Calculated properties

1. Mg₅PbSSe₅ (R3): HSE06 electron effective mass 0.31 m_e
2. Sr₃MgFe₂O₉ (P-3m1), -3% biaxial strain in the (0001) plane: r²SCAN electron effective mass 0.61 m_e
3. cadmium dolomite (MgCdC₂O₆), -3% uniaxial strain along [11-20]: r²SCAN (remark: doubtful) electron effective mass 0.95 m_e
4. C₁₀H₁₂N₂ (P2₁/c): r²SCAN+rVV10 electron effective mass 1.39 m_e
5. Mg₄Mo₃WN₈ (Imm2), -1% biaxial strain in the (001) plane: r²SCAN electron effective mass 0.60 m_e
6. NaAlS₂ (R-3m): v2-sregTM electron effective mass 0.25 m_e
7. TiSnS4 (I-4): GLLB-SC electron effective mass 0.65 m_e
8. MgCu₂SnTe₄ (I-42m): HSE06 electron effective mass 0.12 m_e
9. Mg2Zn2Se3Te (P3m1): PBEsol electron effective mass 0.12 m_e
10. Be₂AlGaSi₂As₆ (P1): r²SCAN electron effective mass 0.38 m_e
11. neon (Im-3m), +3% biaxial strain in the (001) plane: LDA electron effective mass 0.72 m_e [expt.: unstrained Ne (solid, Fm-3m): electron mass = 0.5 m_e (from Wannier series of CH3I impurity, impurity exciton spectra)]
12. Ba₂BiSb₃S₈ (Cm): MS-PBEl electron effective mass 0.28 m_e